DFT results

HSE06-D3(BJ)//r2SCAN+rVV10 gives the reaction Mn(CH3CN)2* + 2 Cl* → Mn vacancy + MnCl2(CH3CN)2(g) at a top Mn atom (originally bonded to 5 Cl) on (101̄4) surface of MnCl₂ (surface unit cell of 1.58 nm²) (remark: not checked against measurements; a state may be metastable) an energy to desorb the etch product of 2.88 eV.
ωB97M-V//r2SCAN+rVV10 predicts that the reaction HfI3* + F* → Hf vacancy + HfFI3(g) at a top Hf atom (originally bonded to 6 F) on amorphous form of HfOF₂ (surface unit cell of 1.39 nm²) (remark: not checked against measurements; a state may be metastable; one site of one small amorphous model) has an energy to desorb the etch product of 2.69 eV.
r2SCAN+rVV10 predicts that the reaction Ba(CO)2* + 2 F* → Ba vacancy + BaF2(CO)2(g) at a top Ba atom (originally bonded to 7 F) on (111) surface of BaF₂ (surface unit cell of 1.48 nm²) (remark: not checked against measurements; a state may be metastable) has an energy to desorb the etch product of 5.84 eV.
r2SCAN+rVV10 predicts that the reaction Zr(OH)2* + 2 F* → Zr vacancy + ZrF2(OH)2(g) at a top Zr atom (originally bonded to 6 F) on (100) face of β-ZrF₄ (surface unit cell of 1.54 nm²) (remark: not checked against measurements) has an energy to desorb the etch product of 3.96 eV.
rev-vdW-DF2//r2SCAN+rVV10 gives the reaction In(OH)2* + F* → In vacancy + InF(OH)2(g) at a top In atom (originally bonded to 6 F) on (011̄2) surface of InF₃ (surface unit cell of 1.17 nm²) (remark: not checked against measurements) an energy to desorb the etch product of 4.57 eV.
HSE06-D3(BJ)//r2SCAN+rVV10 predicts that the reaction GaBr3* → GaBr3(g) at the added Ga atom (originally bonded to 6 F) on GaF₃(011̄2) surface with one added formula unit of GaF₃ (surface unit cell of 2.01 nm²) (remark: not checked against measurements) has an energy to desorb the etch product of 2.03 eV.
RPBE//r2SCAN+rVV10 gives the reaction Hf(dmae)3* + F* → Hf vacancy + HfF(dmae)3(g) (dmae = 2-dimethylaminoethoxide) at a top Hf atom (originally bonded to 6 F; already out on the surface, 6.3 Å from its lattice site) on m-HfO₂(1̄11) fluorinated to 18.3 F per nm² (1.31 nm² supercell with the surface rebuilt) (remark: not checked against measurements; crowded by its periodic images; the surface has many rebuilt forms, and lower ones may exist; the surface is metastable, as it has a lower form) an energy to desorb the etch product of 0.34 eV.
ωB97M-V//r2SCAN+rVV10 predicts that the reaction Al(PMe3)2* + 3 F* → Al vacancy + AlF3(PMe3)2(g) at a top Al atom (originally bonded to 5 F) on α-phase AlF₃(112̄0) (surface unit cell of 1.39 nm²) (remark: not checked against measurements; a state may be metastable) has an energy to desorb the etch product of 3.78 eV.
ωB97M-V//r2SCAN+rVV10 gives the reaction Ni(acnac)* + Cl* → Ni vacancy + NiCl(acnac)(g) (acnac = 4-iminopent-2-en-2-olate) at a top Ni atom (originally bonded to 5 Cl) on (101̄4) surface of NiCl₂ (surface unit cell of 1.44 nm²) (remark: not checked against measurements; another spin state is close in energy) an energy to desorb the etch product of 3.06 eV.
RPBE//r2SCAN+rVV10 gives the reaction Sc(CH3COO)* + 2 F* → Sc vacancy + ScF2(CH3COO)(g) at a top Sc atom (originally bonded to 5 F) on ScF₃(100) (5-fold-coordinated site) (surface unit cell of 1.62 nm²) (remark: not checked against measurements; includes a rearrangement of the surface; the vacancy's form may be peculiar to r2SCAN+rVV10) an energy to desorb the etch product of 4.59 eV.
HSE06-D3(BJ)//r2SCAN+rVV10 predicts that the reaction CuCl* → Cu vacancy + CuCl(g) at a top Cu atom (originally bonded to 3 Br) on CuBr(110) (1.78 nm² cell) (remark: not checked against measurements; the whole slab distorted, so it may not be the real surface) has an energy to desorb the etch product of 3.10 eV.
rev-vdW-DF2//r2SCAN+rVV10 predicts that the reaction Zr(py)* + 4 F* → Zr vacancy + ZrF4(py)(g) (py = pyridine) at a top Zr atom (originally bonded to 6 F) on amorphous form of ZrF₄ (surface unit cell of 1.39 nm²) (remark: not checked against measurements; one site of one small amorphous model) has an energy to desorb the etch product of 2.78 eV.
rev-vdW-DF2//r2SCAN+rVV10 gives the reaction Al(DME)* + 3 F* → Al vacancy + AlF3(DME)(g) (DME = 1,2-dimethoxyethane) at a top Al atom (originally bonded to 3 F and 3 O) on fluorinated α-Al2O3(0001), with 10.2 F per nm² (in a rebuilt form of the surface, 1.37 nm² cell) (remark: not checked against measurements; a state may be metastable; the surface has many rebuilt forms, and lower ones may exist) an energy to desorb the etch product of 4.74 eV.
RPBE//r2SCAN+rVV10 gives the reaction Y(CH3)3* → Y(CH3)3(g) at the added Y atom (originally bonded to 6 F) on YF3(010) with one added YF3 unit (1.66 nm² cell) (remark: not checked against measurements) an energy to desorb the etch product of 0.83 eV.
rev-vdW-DF2//r2SCAN+rVV10 gives the reaction Pd(THF)* + 2 Cl* → Pd vacancy + PdCl2(THF)(g) at a top Pd atom (originally bonded to 4 Cl) on α-phase PdCl₂(110) (surface unit cell of 1.55 nm²) (remark: not checked against measurements; a state may be metastable) an energy to desorb the etch product of 3.45 eV.
RPBE//r2SCAN+rVV10 predicts that the reaction Pb(C2H5)* + F* → Pb vacancy + PbF(C2H5)(g) at a top Pb atom (originally bonded to 7 F) on β-PbF2(111) (1.35 nm² cell) (remark: not checked against measurements; may include a rearrangement of the surface; the vacancy's form may be peculiar to r2SCAN+rVV10) has an energy to desorb the etch product of 0.34 eV.